First-principles data

Q: What does r²SCAN give for BeSnN<sub>2</sub> (space group Pna2<sub>1</sub>)?
A: The principal component of the electric field gradient at the beryllium site is 0.11 ×10²¹ V/m², the Be-site field-gradient asymmetry parameter is 0.96, the magnitude of C<sub>Q</sub>(Be) is 0.140 MHz, the highest pure quadrupole resonance frequency of beryllium is 0.080 MHz, the principal component of the electric field gradient at the tin site is -4.80 ×10²¹ V/m² and the Sn-site field-gradient asymmetry parameter is 0.47.